{"compound": "Sc₄O₃S₃", "space_group": "P2/m, #10", "method": "DFT-LDA", "remark": "doubtful: it includes the strain energy of another functional's geometry", "formation energy [eV atom⁻¹]": -2.69}
{"compound": "LiInSe₂", "space_group": "I4/mcm, #140", "method": "SCAN", "remark": "doubtful: it includes the strain energy of another functional's geometry", "formation energy [eV atom⁻¹]": -0.83}
{"compound": "WTiO₄", "space_group": "C2/m, #12", "method": "GGA-PBE", "formation energy [eV atom⁻¹]": -2.43}
{"compound": "Sr₃CuCrO₆", "space_group": "C2/c, #15", "method": "PBE+U", "formation energy [eV atom⁻¹]": -2.50}
{"compound": "rock-salt TaC", "space_group": "Fm-3m", "method": "r2SCAN meta-GGA", "formation energy [eV atom⁻¹]": -0.72, "lab value": "formation enthalpy -144.63 kJ/mol, or -0.74948 eV/atom (298 K)"}
{"compound": "Ca₃Zr₂O₇", "space_group": "I4/mmm, #139", "method": "SevenNet-l3i5 (machine-learned potential)", "formation energy [eV atom⁻¹]": -3.04}
{"compound": "Y2MnAlO6", "space_group": "R-3", "method": "GGA-PBEsol", "remark": "doubtful: it includes the strain energy of another functional's geometry", "formation energy [eV atom⁻¹]": -3.00}
{"compound": "AlBAs2", "space_group": "Cmm2", "method": "PET-OMAD-S (machine-learned potential)", "remark": "doubtful: it includes the strain energy of another functional's geometry", "formation energy [eV atom⁻¹]": 0.45}
{"compound": "ordered Cd₀.₅Mg₀.₅Se₀.₅Te₀.₅", "space_group": "P4/mmm, #123", "method": "r2SCAN meta-GGA", "remark": "doubtful: it includes the strain energy of another functional's geometry", "formation energy [eV atom⁻¹]": -0.81}
{"compound": "HgMg₅Te₆", "space_group": "Cm, #8", "method": "GGA-PBEsol", "formation energy [eV atom⁻¹]": -0.70}
{"compound": "K₂SbNbO₆", "space_group": "Fm-3m, #225", "method": "GGA-PBE", "formation energy [eV atom⁻¹]": -1.89}
{"compound": "ordered Al₀.₅In₀.₅P₀.₂₅As₀.₅Sb₀.₂₅", "space_group": "Pmm2, #25", "method": "PET-OMAD-S (machine-learned potential)", "formation energy [eV atom⁻¹]": -0.25}
{"compound": "RbTlF₄", "space_group": "P4/mbm, #127", "method": "PET-MAD-S 1.6 (machine-learned potential)", "formation energy [eV atom⁻¹]": -2.37}
{"compound": "Hf3ZrSe8", "space_group": "Pmm2", "method": "GGA-PBE", "formation energy [eV atom⁻¹]": -1.04}
{"compound": "In4GaP4As", "space_group": "Imm2", "method": "GGA-PBEsol", "remark": "doubtful: it includes the strain energy of another functional's geometry", "formation energy [eV atom⁻¹]": -0.21}
{"compound": "HfSiO4", "space_group": "P21", "method": "MACE-MPA-0 (machine-learned potential)", "formation energy [eV atom⁻¹]": -3.19, "lab value": "HfSiO4 (hafnon (zircon structure), I41/amd): formation enthalpy -2050.6 kJ/mol (298 K, drop solution calorimetry)"}
{"compound": "IrAuGe₂", "space_group": "Pmn2₁, #31", "method": "PET-OMAD-S (machine-learned potential)", "formation energy [eV atom⁻¹]": -0.14}
{"compound": "Hf₂CN", "space_group": "Pm, #6", "method": "TPSS", "remark": "doubtful: it includes the strain energy of another functional's geometry", "formation energy [eV atom⁻¹]": -1.54}
{"compound": "Fe₂CoPt₃Ni₂", "space_group": "Cmmm, #65", "method": "GGA-PBEsol", "formation energy [eV atom⁻¹]": -0.16}
{"compound": "TiGe", "space_group": "Fm-3m, #225", "method": "GGA-PBE", "formation energy [eV atom⁻¹]": -0.47}
{"compound": "ordered Mo₀.₂₅W₀.₇₅S₁.₅Se₀.₅", "space_group": "Cm, #8", "method": "rev-vdW-DF2", "remark": "doubtful: it includes the strain energy of another functional's geometry", "formation energy [eV atom⁻¹]": -0.93}
{"compound": "HfSn₃Se₈", "space_group": "P1, #1", "method": "GGA-PBE", "formation energy [eV atom⁻¹]": -0.40}
{"compound": "ordered In₂.₅Al₀.₅NSb₂", "space_group": "P3m1, #156", "method": "GGA-PBE", "formation energy [eV atom⁻¹]": 0.21}
{"compound": "HfSnS₄", "space_group": "I-4, #82", "method": "GGA-PBE", "formation energy [eV atom⁻¹]": -0.76}